r²SCAN run on Y2Rh5Al2Sn (P4/mbm) finished: width of the hyperbolic frequency range = 0.00 eV, average interband ε₂ between 800 and 2500 nm = 40
r²SCAN run on CaScSe2 (P4/nmm) finished: width of the hyperbolic frequency range = 0.59 eV, average interband ε₂ between 800 and 2500 nm = 7.4
r²SCAN run on Zn9Ga2Al (P4/mmm) finished: width of the hyperbolic frequency range = 0.00 eV, average interband ε₂ between 800 and 2500 nm = 33
r²SCAN run on tetragonal Al3Au4La2Mg (P-4m2, tetragonal) finished: width of the hyperbolic frequency range = 0.00 eV, average interband ε₂ between 800 and 2500 nm = 36